First-principles data

Calculations on an O atom (bonded to 1 In, 1 Ga and 1 Zn; 3.34 Å from the defect) at an O vacancy (charge +2; the missing O was bonded to 2 In and 2 Zn; nearest metals In at 2.0 Å, Zn at 2.5 Å, In at 2.6 Å, Zn at 3.1 Å and Zn at 3.3 Å) in amorphous InGaZnO4 of low density (5.53 g/cm³) with r²SCAN (remark: not checked against measurements; a learned potential made the glass; includes a lasting rearrangement of the glass; without the cell's charged background, about 0.2 eV higher per unit of positive charge; with the core hole its sign may differ) yield an initial-state oxygen 1s core-electron binding energy minus its mean value in the film without defects of -0.01 eV and a ΔE<sub>B</sub>(O 1s, initial state) with respect to the same site in the defect-free cell of -0.13 eV.